Computed values

InCu2Ga3O6 [C2/m]
functional: PBEsol
remark: doubtful: the cell and its end members may not have kept one structure
CuGaO₂–InGaO₂ mixing energy (R3̄m endmembers as reference): 80.72 meV per atom